Computed values

A neutral aluminum monovacancy (site 2 of 3) in Al6Ni3Co2Ru in I4mm, tetragonal (calculated in a cell of 24 atoms) was studied in LDA, where its near-Fermi-level density of states (DOS, window half-width ≈ 0.4 eV) equals 0.513 states/eV per atom, its total spin moment ms of the cell equals 0.004 Bohr magnetons and its highest spin moment of any atom equals 0.002 Bohr magnetons. Within HSE06, CaRb2Cl2I2 (100) in I4/mmm, tetragonal (10.6-Å-thick slab) is found to have an ionization potential of 6.25 eV. Within TM, the (010) surface of MgCd4Se2Te3 in Cm (8.9 Å film) is found to have an electron affinity χ of 3.84 eV. Within PBEsol, arsenic replacing selenium in a sheet of GaSe (site fraction 1/18) is found to have an electron affinity χ of 5.47 eV.